Simulation summary

At the hybrid DFT (HSE06) level, ZnO (zinc oxide) [P3m1] (uniaxially strained by +2.4% along [112̄0]) shows a reflectance at 589 nm of 11.94 %, a refractive index at 589 nm of 2.056, an extinction coefficient at 589 nm of 0.000, a refractive index at 193 nm of 1.892 and an extinction coefficient at 193 nm of 0.338. Measurements on unstrained ZnO (zincite, P63mc) find a refractive index of 2.013 (at 589 nm).

At the PET-OMat-S (machine-learned potential) level, CaLa2RhO6 [R-3] (-0.75% biaxial strain in the (0001) plane) shows an energy relative to the unstrained cell of 1.171 meV/atom and a mean in-plane stress, positive in tension of -1.792 GPa.

At the hybrid DFT (HSE06) level, Zn₃Pb₂S₂Se₃ [Imm2] (in the Cd₂Zn₃S₂Se₃ lattice) shows a computed smallest direct gap of 1.438 eV.

At the DFT (PBEsol) level, Sr2TiPtO6 [P4/mbm] shows a formation energy of -2.5 eV/atom.

According to DFT (LDA), C3H6CrN2O6 [P21/m] (at 1 GPa) has a computed smallest direct gap of 1.339 eV.

According to OFR2, Au₄PdCa₅ [P4/mmm] (remark: doubtful: it includes the strain energy of another functional's geometry) has a formation energy of -0.7 eV/atom.

According to PBEsol+SOC, langasite-type Sr₃Fe₃Si₂NbO₁₄ (uud spin arrangement) has a largest orbital moment on one atom, in size of 0.017 μB and an energy relative to the parallel start of -67.14 meV per Fe atom.

According to DFT (r2SCAN), SnSi₂O₆ [C222] (+2.4% biaxial strain in (001), no Poisson relaxation) (remark: doubtful) has a hole mass (harmonic mean over directions) of 3.663 m_e.

At the r²SCAN+rVV10 level, Si₇C₅Ge₂ [R3m] (at 1 GPa) shows a density of states within about 0.4 eV of the Fermi level of 0.164 states/eV per atom.

According to MACE-MPA-0 (machine-learned potential), Hg₂GeTe₄ [I4̄] has an elastic constant C44 of 14.51 GPa, a Poisson's ratio (Hill average) of 0.252, a longitudinal speed of sound in a polycrystal of 2.292 km/s, a transverse speed of sound in a polycrystal of 1.321 km/s and an elastic Debye temperature of 133.5 K.

At the PET-OMat-S (machine-learned potential) level, SrAg2Se2 [C2/c] shows a formation energy of -0.8 eV/atom.

At the PET-OMat-S (machine-learned potential) level, CoFeMg₆C₈ [P1̄] shows a lowest optical phonon at the zone centre (negative if imaginary) of -93.55 cm⁻¹.

According to DFT (r2SCAN), Al₃Ga₃ScN₇ [Cm] (uniaxially strained by -1.5% along [010]) has a hole mass (harmonic mean over directions) of 0.994 m_e, an energy relative to the unstrained cell of 2.481 meV/atom and a uniaxial stress, positive in tension of -4.508 GPa.

At the DFT (PBEsol) level, Bi₂WO₆ (bismuth tungstate) [Aea2] (under biaxial strain of +1% in the (100) plane) (remark: doubtful) shows a mean electron effective mass of 1.88 m_e.

At the PBEsol+DMFT level, FeMnRb₂C₆N₆ [Fm3̄m] (uniaxially strained by +1% along [111]) shows a largest lasting moment of a d shell in the paramagnet of 1.325 μB and a largest instantaneous moment of a d shell of 1.790 μB.

According to r²SCAN+rVV10, BiInSe₂ [R3m] has a mean electron effective mass of 0.23 m_e.